## alpha-quartz SiO2 (P3221), N on O's site next to interstitial H, charge 0
r2SCAN results
remark: such values missed their lab check
initial-state ΔEB(O 1s), defective minus perfect crystal, for a single atom 3.1 Å from the defect centre (lower signed value of 2 site types there): -0.11 eV
initial-state O 1s core-level shift (CLS, binding-energy scale) from pristine bulk for one atom in the shell 3.1 Å from the defect center, higher in value of the shell's 2 site classes: -0.02 eV
initial-state O 1s core-level binding-energy shift relative to the perfect crystal, averaged over 2 atoms 3.2 Å from the defect center: 0.03 eV

## bixbyite In2O3 (Ia-3), Zr on In's site next to a vacancy of In, charge -2, on the In site with 6 O at 2.18 Å and the In site with 6 O at 2.13 to 2.23 Å
r2SCAN results
remark: such values missed their lab check
initial-state O 1s core-level binding energy shift relative to the pristine crystal for an atom 1.5 Å from the defect center: -1.07 eV
initial-state O 1s core-level binding energy shift relative to the pristine crystal for an atom 1.6 Å from the defect center: -1.22 eV
initial-state O 1s core-level binding energy shift relative to the pristine crystal for an atom 2.8 Å from the defect center: -1.50 eV
initial-state ΔEB(O 1s), defective minus perfect crystal, for a single atom 2.9 Å from the defect centre (lower signed value of 2 site types there): -0.71 eV
initial-state O 1s core-level shift (CLS, binding-energy scale) from pristine bulk for one atom in the shell 2.9 Å from the defect center, higher in value of the shell's 2 site classes: -0.65 eV
initial-state O 1s core-level binding energy shift relative to the pristine crystal for an atom 3.1 Å from the defect center: -1.51 eV

## β-Ga2O3 (C2/m), Ge_{Ga}–O_{i}, q = -1, 4-fold coordinated Ga site, host Ga–O bond lengths 1.84–1.87 Å
r2SCAN results
remark: such values missed their lab check
initial-state O 1s core-level binding energy shift relative to the pristine crystal for an atom 0.9 Å from the defect center: -1.92 eV
initial-state O 1s core-level binding energy shift relative to the pristine crystal for an atom 1.9 Å from the defect center: -0.68 eV
initial-state ΔEB(O 1s), defective minus perfect crystal, for a single atom 2.0 Å from the defect centre (lower signed value of 2 site types there): -0.42 eV
initial-state O 1s core-level shift (CLS, binding-energy scale) from pristine bulk for one atom in the shell 2.0 Å from the defect center, higher in value of the shell's 2 site classes: -0.12 eV
initial-state O 1s core-level binding energy shift relative to the pristine crystal for an atom 2.8 Å from the defect center: 0.01 eV
initial-state O 1s core-level binding energy shift relative to the pristine crystal for an atom 2.9 Å from the defect center: -1.15 eV

## monoclinic HfO2 (P21/c), interstitial H next to interstitial O, charge -1
r2SCAN results
remark: such values missed their lab check
initial-state O 1s core-level binding energy shift relative to the pristine crystal for an atom 0.5 Å from the defect center: 0.18 eV
initial-state O 1s core-level binding-energy shift relative to the perfect crystal, averaged over 2 atoms 2.2 Å from the defect center: -0.33 eV
initial-state O 1s core-level binding energy shift relative to the pristine crystal for an atom 2.3 Å from the defect center: -0.67 eV
initial-state O 1s core-level binding energy shift relative to the pristine crystal for an atom 2.4 Å from the defect center: -0.12 eV
initial-state O 1s core-level binding energy shift relative to the pristine crystal for an atom 2.6 Å from the defect center: -0.40 eV
initial-state O 1s core-level binding energy shift relative to the pristine crystal for an atom 2.7 Å from the defect center: -0.47 eV

## cassiterite (SnO2), In_{Sn}–Nb_{Sn}, q = 0
r2SCAN results
remark: such values missed their lab check
initial-state O 1s core-level binding-energy shift relative to the perfect crystal, averaged over 2 atoms 1.4 Å from the defect center: 0.25 eV
oxygen 1s initial-state chemical shift in binding energy, referenced to the perfect lattice and averaged over the 2 atoms in the lower-valued of 2 distinct sets lying 2.6 Å from the centre of the defect: -0.24 eV
initial-state O 1s core-level binding energy shift relative to the pristine crystal, averaged over 2 atoms at 2.6 Å from the defect center (higher value of 2 inequivalent site types at that distance): 0.17 eV
initial-state O 1s core-level binding-energy shift relative to the perfect crystal, averaged over 2 atoms 3.4 Å from the defect center: 0.13 eV
initial-state O 1s core-level binding-energy shift relative to the perfect crystal, averaged over 2 atoms 3.5 Å from the defect center: -0.49 eV
initial-state O 1s core-level binding-energy shift relative to the perfect crystal, averaged over 2 atoms 3.9 Å from the defect center: 0.03 eV

## alpha-Al2O3 (R-3c), Si_{Al}–V_{O}, q = -1
r2SCAN results
remark: such values missed their lab check
initial-state O 1s core-level binding energy shift relative to the pristine crystal for an atom 3.0 Å from the defect center (2nd highest value among 3 inequivalent site types at that distance): -0.30 eV
initial-state O 1s BE shift vs. pristine bulk (one atom at 3.0 Å from the defect center, highest-valued of 3 distinct environments there): -0.13 eV
initial-state O 1s core-level binding energy shift relative to the pristine crystal for an atom 3.3 Å from the defect center: -0.17 eV
initial-state O 1s core-level binding energy shift relative to the pristine crystal for an atom 3.4 Å from the defect center: -0.26 eV

## ordered Hf0.5Zr0.5O2 (Pc), Ga_{Hf}–N_{O}, polar orthorhombic, layer-by-layer Hf/Zr ordering on (001), defect charge -2, O site (nearest neighbors: 2 Hf at 2.12–2.24 Å, 2 Zr at 2.15–2.26 Å)
r2SCAN results
remark: such values missed their lab check
initial-state O 1s core-level binding energy shift relative to the pristine crystal for an atom 2.2 Å from the defect center: -0.26 eV
initial-state O 1s core-level binding energy shift relative to the pristine crystal for an atom 2.3 Å from the defect center: -0.56 eV
initial-state O 1s core-level binding energy shift relative to the pristine crystal for an atom 2.4 Å from the defect center: -0.24 eV
initial-state O 1s core-level binding energy shift relative to the pristine crystal for an atom 2.5 Å from the defect center: -0.75 eV
initial-state O 1s core-level binding energy shift relative to the pristine crystal for an atom 2.8 Å from the defect center: -0.27 eV
initial-state O 1s core-level binding energy shift relative to the pristine crystal for an atom 2.9 Å from the defect center: -0.75 eV

## monoclinic ZrO2 (P21/c), Ge_{Zr}–N_{O}, q = -1, 4-fold coordinated O site, host O–Zr bond lengths 2.15–2.27 Å
r2SCAN results
remark: such values missed their lab check
initial-state O 1s core-level binding energy shift relative to the pristine crystal for an atom 2.2 Å from the defect center: 0.24 eV
initial-state ΔEB(O 1s), defective minus perfect crystal, for a single atom 2.4 Å from the defect centre (lower signed value of 2 site types there): -0.47 eV
initial-state O 1s core-level shift (CLS, binding-energy scale) from pristine bulk for one atom in the shell 2.4 Å from the defect center, higher in value of the shell's 2 site classes: 0.24 eV
initial-state O 1s core-level binding energy shift relative to the pristine crystal for an atom 2.6 Å from the defect center: -0.79 eV
initial-state O 1s core-level binding energy shift relative to the pristine crystal for an atom 2.8 Å from the defect center: 0.27 eV
initial-state O 1s core-level binding energy shift relative to the pristine crystal for an atom 2.9 Å from the defect center: -0.64 eV

## ZnGaInO4 (P2/m), V_{Ga}–H_{i}, -2 charge state, Ga and Zn arranged in ordered rows
r2SCAN results
remark: such values missed their lab check
initial-state O 1s core-level binding energy shift relative to the pristine crystal for an atom 1.4 Å from the defect center: 0.06 eV
initial-state O 1s core-level binding energy shift relative to the pristine crystal for an atom 2.0 Å from the defect center: -1.46 eV
initial-state O 1s core-level binding-energy shift relative to the perfect crystal, averaged over 2 atoms 2.4 Å from the defect center: -1.75 eV
initial-state O 1s core-level binding energy shift relative to the pristine crystal for an atom 2.8 Å from the defect center: -1.17 eV
initial-state O 1s core-level binding-energy shift relative to the perfect crystal, averaged over 2 atoms 3.6 Å from the defect center: -0.49 eV
initial-state O 1s core-level binding-energy shift relative to the perfect crystal, averaged over 2 atoms 4.1 Å from the defect center: -0.95 eV

## anatase TiO2 (I41/amd), F_{O}–V_{Ti}, q = -3
r2SCAN results
remark: such values missed their lab check
initial-state O 1s core-level binding-energy shift relative to the perfect crystal, averaged over 2 atoms 2.1 Å from the defect center: -0.35 eV
initial-state O 1s core-level binding-energy shift relative to the perfect crystal, averaged over 2 atoms 2.5 Å from the defect center: -0.55 eV
oxygen 1s initial-state chemical shift in binding energy, referenced to the perfect lattice and averaged over the 3 atoms in the lower-valued of 2 distinct sets lying 3.1 Å from the centre of the defect: -0.20 eV
initial-state O 1s core-level shift (CLS, binding-energy scale) from pristine bulk for one atom in the shell 3.1 Å from the defect center, higher in value of the shell's 2 site classes: -0.16 eV
initial-state O 1s core-level binding energy shift relative to the pristine crystal for an atom 3.5 Å from the defect center: -0.76 eV
initial-state O 1s core-level binding-energy shift relative to the perfect crystal, averaged over 2 atoms 3.8 Å from the defect center: -0.32 eV

## wurtzite ZnO (P63mc), Sn on Zn's site next to a vacancy of Zn, charge 0
r2SCAN results
remark: such values missed their lab check
initial-state O 1s core-level binding energy shift relative to the pristine crystal for an atom 1.5 Å from the defect center: 0.09 eV
initial-state O 1s core-level binding energy shift relative to the pristine crystal for an atom 1.6 Å from the defect center: 0.06 eV
initial-state O 1s core-level binding-energy shift relative to the perfect crystal, averaged over 2 atoms 2.7 Å from the defect center: 0.82 eV
initial-state O 1s core-level binding-energy shift relative to the perfect crystal, averaged over 2 atoms 3.1 Å from the defect center: -1.23 eV
initial-state O 1s core-level binding energy shift relative to the pristine crystal for an atom 3.4 Å from the defect center: 0.50 eV
initial-state O 1s core-level binding energy shift relative to the pristine crystal for an atom 4.3 Å from the defect center: -0.05 eV

## cubic Sc2O3 (Ia-3), V_{O}–V_{Sc}, q = -1, 6-fold coordinated Sc site, host Sc–O bond lengths 2.08–2.16 Å
r2SCAN results
remark: such values missed their lab check
initial-state ΔEB(O 1s), defective minus perfect crystal, for a single atom 2.3 Å from the defect centre (lower signed value of 2 site types there): -0.86 eV
initial-state O 1s core-level shift (CLS, binding-energy scale) from pristine bulk for one atom in the shell 2.3 Å from the defect center, higher in value of the shell's 2 site classes: -0.63 eV
initial-state O 1s core-level binding energy shift relative to the pristine crystal for an atom 2.8 Å from the defect center: -0.96 eV
initial-state O 1s core-level binding energy shift relative to the pristine crystal for an atom 2.9 Å from the defect center: -1.01 eV
initial-state O 1s core-level binding energy shift relative to the pristine crystal for an atom 3.2 Å from the defect center: 0.19 eV
initial-state O 1s core-level binding energy shift relative to the pristine crystal for an atom 3.3 Å from the defect center: -0.96 eV

## tetragonal GeO2, Al_{Ge}, q = -1
r2SCAN results
remark: such values missed their lab check
oxygen 1s initial-state chemical shift in binding energy, referenced to the perfect lattice and averaged over the 4 atoms in the lower-valued of 2 distinct sets lying 1.9 Å from the centre of the defect: -0.93 eV
initial-state O 1s core-level binding energy shift relative to the pristine crystal, averaged over 2 atoms at 1.9 Å from the defect center (higher value of 2 inequivalent site types at that distance): -0.81 eV
initial-state Ge 2p core-level binding-energy shift relative to the perfect crystal, averaged over 2 atoms 2.8 Å from the defect center: -0.45 eV
initial-state O 1s core-level binding-energy shift relative to the perfect crystal, averaged over 4 atoms 3.4 Å from the defect center: -0.30 eV
initial-state Ge 2p core-level binding-energy shift relative to the perfect crystal, averaged over 3 atoms 3.4 Å from the defect center: -0.34 eV